RPBE//rev-vdW-DF2 gives c-[C(O)CCCHCHCHCHCH]* → CCCHCHCHCHCHCO* on Cu(111) (remark: not checked against measurements) a surface reaction energy ΔE, each adsorbate in its own cell of 0.50 eV.
LAK + Boltzmann transport with a constant mean free path predicts that hexagonal BiPd (space group P6$_{3}$/mmc, #194) (r2SCAN-optimized geometry) (remark: not checked against measurements) has a Δρ$_{⊥}$/ρ$_{0}$ (orbital, averaged over three axes, Bλ = 100 T·nm) of 0.85 %, a Δρ$_{⊥}$/ρ$_{0}$ (orbital, averaged over three axes, Bλ = 1000 T·nm) of 27 %, an orbital Δρ$_{∥}$/ρ$_{0}$ averaged over three axes at Bℓ = 100 T·nm of 0.40 % and an orbital Δρ$_{∥}$/ρ$_{0}$ averaged over three axes at Bℓ = 1000 T·nm of 12 %.